Calculated properties

* freestanding (100)-oriented Hf0.5Zr0.5O2 thin film 8 cation layers thick, cut from the ferroelectric orthorhombic Pca2_1 phase, clean slab, c as the polar axis, Hf layers alternating with Zr layers: r2SCAN+rVV10 (remark: not checked against measurements) interlayer spacing between cation layers 1 and 2 (numbered from the positively polarized surface) 2.653 Å, interlayer spacing between cation layers 2 and 3 (numbered from the positively polarized surface) 2.643 Å, interlayer spacing between cation layers 3 and 4 (numbered from the positively polarized surface) 2.633 Å, interlayer spacing between cation layers 4 and 5 (numbered from the positively polarized surface) 2.629 Å, interlayer spacing between cation layers 5 and 6 (numbered from the positively polarized surface) 2.632 Å, interlayer spacing between cation layers 6 and 7 (numbered from the positively polarized surface) 2.644 Å
* free-standing (112) slab of tetragonal (P42/nmc) ZrO2 with 6 cation layers, symmetry-restricted bare slab, Miller indices for a 3.6 × 3.6 × 5.2 Å cell: r2SCAN+rVV10 (remark: not checked against measurements; keeps its phase only while its symmetry is held) mean interplanar spacing of cation planes 1 and 2 over both film surfaces, indexed from each surface inwards 1.382 Å, mean interplanar spacing of cation planes 2 and 3 over both film surfaces, indexed from each surface inwards 2.094 Å, mean interplanar spacing of cation planes 3 and 4 over both film surfaces, indexed from each surface inwards 1.597 Å
* free-standing (101) slab of tetragonal (P42/nmc) HfO2 with 5 cation layers, bare surfaces, 1 × 2 lateral supercell, indices for lattice parameters 3.6, 3.6 and 5.2 Å: r2SCAN+rVV10 (remark: not checked against measurements; it may have no barrier to the lower form; only metastable) mean interplanar spacing of cation planes 1 and 2 over both film surfaces, indexed from each surface inwards 2.890 Å, mean interplanar spacing of cation planes 2 and 3 over both film surfaces, indexed from each surface inwards 2.929 Å